{"formula": "monoclinic zirconium oxide", "sg": "P2_1/c, no. 14", "case": "fluorine substitutional on oxygen complexed with a gallium substitutional on zirconium, charge +1, spin 1/2, on the O site with 3 Zr at a mean 2.09 Å, about C1 symmetry, nucleus: Zr with 7 O at 2.03 to 2.30 Å, 2.3 Å from the atom with the most spin", "xc": "r2SCAN on HSE06 geometries", "remark": "a lower, rearranged state exists; the isotropic part lacks core polarization; in a test radical the isotropic part was over 25% off the all-electron value", "axial ⁹¹Zr hyperfine coupling b (A∥ = a + 2b) [MHz]": 0.49}
{"formula": "ordered Hf0.5Zr0.5O2", "sg": "Pc, no. 7", "case": "platinum substitutional on hafnium, polar orthorhombic phase, Hf and Zr in alternate (001) planes, charge -3, spin 1/2, about C1 symmetry, nucleus: Zr with 7 O at 2.07 to 2.32 Å, 3.9 Å from the atom with the most spin", "xc": "r2SCAN on HSE06 geometries", "remark": "hardly checked against measurements for such a metal; this charge is never the stable one; the isotropic part lacks core polarization; in a test radical the isotropic part was over 25% off the all-electron value", "axial ⁹¹Zr hyperfine coupling b (A∥ = a + 2b) [MHz]": -1.67}